DFT results

Compound & Symmetry & Theory & Remark & Enthalpy of formation [eV atom⁻¹] \\
\hline
AuCa2Sb & P4/mmm & vdW-DF3-opt1 & - & -0.92 \\
Cu2ZnSnSe2S2 & Cmm2 & r²SCAN & - & -0.52 \\
Ni2TiSi2 & P4/mbm & r²SCAN & - & -0.50 \\
In2GaLaO6 & R-3 & GGA-PBEsol & - & -2.10 \\
VMo2WC4 & Pmm2 & GGA-PBEsol & - & -0.22 \\
Rb2Li2ThO4 & C2/m & r2SCAN+D4 & - & -2.49 \\
LiMnCl6 & C2/m & rVV10 & - & -1.12 \\
Zn2Pt3Ta & P4/mmm & r²SCAN & - & -0.66 \\
Al2IrRu2Ti & Cmmm & GGA-PBEsol & - & -0.84 \\
Ti4La4SiGeO18 & Cm & HSE & - & -3.25 \\
Cu4Ca2SeO3 & Cm & SevenNet-l3i5+D3(BJ) (machine-learned potential) & - & -1.13 \\
SnHgSe2 & P63mc & rVV10 & - & -0.15 \\
NiRhCaGe2 & I-4m2 & GGA-PBEsol & - & -0.67 \\
SnCs2Br4I2 & I4/mmm & rVV10 & doubtful: it includes the strain energy of another functional's geometry & -1.44 \\
Rb2P3N3 & Fmmm & LDA & doubtful: it relaxed to a cell whose proportions differ from the given one's by over 8% & -0.03 \\
ZnRhHf2 & Fm-3m & GGA-PBEsol & - & -0.45 \\
Ru4Sr2Si3Ge & Amm2 & r²SCAN & - & -0.70 \\
MoTiGe4 & C2/m & GGA-PBEsol & - & -0.33 \\
AgNa2Br3 & Immm & GGA-PBEsol & - & -1.24 \\
Sr2RuHgO6 & C2/m & WC & - & -1.79 \\
Ga3AgAs2Te2 & P-4m2 & LDA & - & -0.22 \\
Cu2SrSiS3Se & P1 & HSE & - & -1.01 \\
NiInAs & P4/nmm & LDA & doubtful: it includes the strain energy of another functional's geometry & -0.13 \\
Mg2Sr4Sb3As & Cm & LDA & doubtful: it includes the strain energy of another functional's geometry & -0.99 \\